Calculated properties

According to r2SCAN, PdCd (space group P4/mmm) has a G of 46 GPa and a Young modulus of 124 GPa.

At the r2SCAN+rVV10 level, Sn2Se3 (space group P-3m1) shows a G of 17 GPa and a Young modulus of 45 GPa.

At the r2SCAN level, Heusler InAg2La shows a G of 21 GPa and a Young modulus of 56 GPa.

At the r2SCAN+rVV10 level, GaLi2 (space group #63) shows a G of 32 GPa and a Young modulus of 74 GPa.

According to r2SCAN, Au6InAl2 (space group C2/c) has a G of 22 GPa and a Young modulus of 61 GPa.

According to r2SCAN, Gd2CoGe2 (space group C2/m) has a G of 60 GPa and a Young modulus of 145 GPa.

At the r2SCAN level, La2AgSi3 (space group Fmmm) shows a G of 59 GPa and a Young modulus of 145 GPa.

At the r2SCAN+rVV10 level, orthorhombic BeSiN2 (space group Pna21) shows a G of 188 GPa and a Young modulus of 447 GPa.

At the r2SCAN+rVV10 level, Sb4As2Se3 (space group C2/m) shows a G of 22 GPa and a Young modulus of 54 GPa.

According to r2SCAN, ZrIr2Si2 (space group I4/mmm) has a G of 114 GPa and a Young modulus of 293 GPa.

At the r2SCAN+rVV10 level, VBaN2 (space group #64) shows a G of 35 GPa and a Young modulus of 93 GPa.

According to r2SCAN, Ni3Sm3Sb4 (space group #220) has a G of 34 GPa and a Young modulus of 91 GPa.

At the r2SCAN level, Be2Ni3Fe (space group #123) shows a G of 114 GPa and a Young modulus of 286 GPa.

According to r2SCAN, B20 RhSi has a G of 95 GPa and a Young modulus of 253 GPa.

According to PBEsol, NaCl-type LaSb has a G of 31 GPa and a Young modulus of 79 GPa.

According to r2SCAN, VCu2KSe4 (space group #40) has a G of 10 GPa and a Young modulus of 27 GPa.